r2SCAN gives the (1 1 1) cubic Cr2Hf surface (Fd-3m, cubic) (Hf-terminated, with Cr beneath) an E_vac − EF of 4.0 eV.
r2SCAN gives the (0 1 0) monoclinic Ca4Ni3C3N2 surface (C2/m, monoclinic) (Ca4Ni3C3N2-terminated, with Ca4Ni3C3N2 beneath) an E_vac − EF of 3.2 eV.
r2SCAN gives the (103) surface of Ba4Bi3O10 (I4/mmm) (ending in O over Ba) an E_vac − EF of 3.4 eV.
r2SCAN gives the (0001) hexagonal PdIrMg4Si2 surface (P-6m2, hexagonal) (Mg-terminated, with IrSi beneath) an E_vac − EF of 2.4 eV.
r2SCAN+rVV10 predicts that the (0 0 1) monoclinic Mg2Ba3Sb4 surface (C2/m, monoclinic) (Ba-terminated, with Sb beneath) has an E_vac − EF of 3.4 eV.
r2SCAN predicts that the (100) surface of ScTiRu2 (Fm-3m) (ending in 2 Ru over ScTi) has an E_vac − EF of 4.1 eV.
r2SCAN gives the (1 1 1) CrB-type manganese monoboride surface (B-terminated, with Mn beneath) an E_vac − EF of 4.8 eV.
r2SCAN predicts that the (1 0 1) tetragonal Fe2TbSi2 surface (I4/mmm, tetragonal) (Tb-terminated, with Fe beneath) has an E_vac − EF of 2.5 eV.